[DFT-r2SCAN] Sr₂CuPAs [Cmc2₁, #36]: energy of formation = -0.97 eV/atom
[vdW-DF3-opt2] wurtzite InAs: energy of formation = -0.22 eV/atom; vs measured: InAs (zincblende, F-43m): formation enthalpy = -57.7 kJ/mol (300 K)
[DFT-r2SCAN] Sr₄Pd₃AuZn₄ [Pm, #6]: energy of formation = -0.58 eV/atom
[r2SCAN+SOC] MgYAlGe2 [P3m1] (remark: doubtful: it includes the strain energy of another functional's geometry): energy of formation = -0.59 eV/atom
[PET-OMat-S (machine-learned potential)] Ag₄Cu₃ [I4mm, #107]: energy of formation = 0.06 eV/atom
[DFT-r2SCAN] RhPt4Al5 [P4/m]: energy of formation = -1.02 eV/atom
[PET-OMat-S (machine-learned potential)] LaPdSiGe [Amm2, #38]: energy of formation = -0.85 eV/atom
[DFT-r2SCAN] CuAg₃Pb₂Te₆ [P1, #1]: energy of formation = -0.12 eV/atom